CsSnH3 (cesium tin hydride) [R3m] | DD-r2SCANH with spin-orbit coupling | excess of the least direct gap over the band gap by DD-r2SCANH: 0.00 eV
Sc3C4 [P4/mnc], (100) surface | r²SCAN | work function: 2.64 eV
Co1 Ge1 Ni1 Sb1 Zr2(011) slab [I2_12_12_1], spin-unpolarized | r²SCAN | surface energy: 1.98 J/m2
Tl2Ga4Te9 (thallium gallium telluride) [P4/m] | r²SCAN | electronic permittivity: 12.12 | lowest optical vibration at Γ: 19 cm⁻¹ | highest vibration at Γ, with the longitudinal shift: 229 cm⁻¹